Simulation summary

Within HSE06 on r²SCAN+rVV10 geometries, an unsupported ultrathin film of rutile-phase TiO2 (P42/mnm) consisting of 6 cation planes parallel to (100) (at -2% biaxial strain, bare) (remark: not checked against measurements; these methods wrongly put other TiO2 phases below rutile) is found to have an energy relative to the bulk rutile (P42/mnm) phase without strain of 239.1 meV per cation and an energy of the equally strained crystal that it was cut from relative to the bulk rutile (P42/mnm) phase without strain of 23.1 meV per cation.